MACE-MPA-0 (machine-learned potential) run on HfO8SiTi2 (#3), neutral titanium vacancy defect (site 1 of 2), 24-atom supercell, referenced to the pure elements finished: formation energy = 13.63 eV
r2SCAN+SOC run on SeSiY2 (#123), neutral yttrium vacancy defect (next to 2 Se and 4 Si), 32-atom supercell, referenced to the pure elements finished: formation energy = 5.28 eV
DFT (r2SCAN) run on S3Sc2 (#148), neutral interstitial scandium, 30-atom host supercell, S-rich regime finished: formation energy = 3.62 eV
DFT (r2SCAN) run on Ca2AuGa (Fm-3m), neutral He interstitial, 32-atom cell, from the pure elements finished: formation energy = 1.73 eV
TM run on C2N3Nb2Ta3 (#156), neutral nitrogen vacancy defect (next to 6 Ta), 40-atom supercell, referenced to the pure elements (remark: doubtful: it includes the strain energy of another functional's geometry) finished: formation energy = 3.60 eV
DFT-LDA run on N2Ti4Zn (#63), neutral titanium vacancy defect (14-fold site), 42-atom supercell, referenced to the pure elements (remark: doubtful: it includes the strain energy of another functional's geometry) finished: formation energy = 3.90 eV
r2SCAN+SOC run on CuNbRu2 (#123), neutral ruthenium-on-copper antisite defect, 32-atom supercell, referenced to the pure elements finished: formation energy = -0.29 eV
PET-OMat-S (machine-learned potential) run on AuNPtSr2 (#123), neutral interstitial gold, 30-atom supercell, referenced to the pure elements finished: formation energy = 0.90 eV
SevenNet-l3i5 (machine-learned potential) run on KLuO2 (#194), neutral interstitial potassium, 32-atom supercell, referenced to the pure elements finished: formation energy = 4.76 eV
DFT (r2SCAN) run on Ba8Rh3Ag (R-3m), neutral Ba vacancy (next to 1 Ag and 2 Rh), 24-atom cell, from the pure elements finished: formation energy = 1.37 eV
SevenNet-0 (machine-learned potential) run on CaO6SrTi2 (#121), neutral calcium vacancy defect, 40-atom supercell, referenced to the pure elements finished: formation energy = 7.64 eV
PET-OMAD-S (machine-learned potential) run on BaBi3Pd2 (#166), neutral palladium vacancy defect (next to 6 Bi), 24-atom supercell, referenced to the pure elements finished: formation energy = 1.35 eV